[mBJ] ScInN2 in R-3m, at 10 GPa: calculated lowest direct bandgap = 3.689 eV
[PBEsol] GaAl3N2P2 in P3m1, No. 156, (0001)-plane biaxial strain: +4.5%, cell clamped out of plane (remark: without LO-TO splitting): ω_max(Γ) = 644 cm⁻¹
[SevenNet-0 (machine-learned potential)] NiAgIn4 in P4/mmm, No. 123: elastic constant C44 = 12.44 GPa, isotropic Poisson ratio (VRH) = 0.392, longitudinal wave velocity of the polycrystalline aggregate = 3.188 km/s, transverse sound velocity v_t of the polycrystalline aggregate = 1.345 km/s, θ_D^el = 160.3 K
[optB86b-vdW] Hf2TaN in Cmmm: V/N = 16.1 Å³ per atom
[r2SCAN] Ag2HgCl2Br2 in C2, No. 5, shear strain of +2.25% between the [001] and [010] directions (remark: without LO-TO splitting): ω_max(Γ) = 217 cm⁻¹
[HSE06] VSi2I6 in C2/m, No. 12: largest on-site spin moment = 2.805 μ_B
[RS-DDH] Ba2CuO2F in R-3m, No. 166, (0001)-plane biaxial strain: +2%: calculated bandgap energy = 4.71 eV
[WC] Al2CO in R-3m, No. 166: V/N = 10.0 Å³ per atom
[PBEsol] CsKAuP in P21/m, No. 11, 4 GPa: V/N = 26.7 Å³ per atom
[PBEsol] Ba3Mg2ZnCu6 in C2/m, No. 12: V/N = 23.1 Å³ per atom
[HSE06+D3(BJ)] wurtzite BeSe: calculated bandgap energy = 4.10 eV; vs observed: BeSe (F-43m): band gap 4.0 eV
[HISS] Mg2Cd in C2/c, No. 15, same cell size and shape as Mg2Rh: calculated bandgap energy = 0.00 eV
[HSE06] rutile (TiO2): unit cell dimension a = 4.581 angstrom, unit-cell parameter c = 2.944 angstrom, mass per unit volume = 4.293 g/cm^3, mean nearest-neighbor separation = 1.938 angstrom, average distance between Ti and its 6 nearest neighbours = 1.952 angstrom; vs observed: a = 4.594, c = 2.958 Å (rutile, 298 K), density 4.26 g/cm³ (rutile, specific gravity)
[PBEsol] MgAl2O4 in Cmcm, +0.5% uniaxial strain along [001]: lowest zone-centre optic mode frequency (negative when imaginary) = 112.8 cm⁻¹, mean electronic dielectric constant ε_∞ = 3.333, orientationally averaged refractive index in the long-wavelength limit = 1.825; vs observed: unstrained MgAl2O4 (Fd-3m): electronic permittivity 2.96 (square of refractive index); unstrained MgAl2O4 (cubic spinel, Fd-3m): refractive index 1.72 (ceramic)
[BEEF-vdW] Ba2SnPb3O6 in P1, No. 1: mixing enthalpy with respect to C2/c BaSn2O3 and C2/c BaPb2O3 = -6.282 meV per atom
[HSE06] Nb2TiSiC4 in P3m1, No. 156, shear strain of +1.5% between the [1-100] and [0001] directions: calculated bandgap energy = 0.00 eV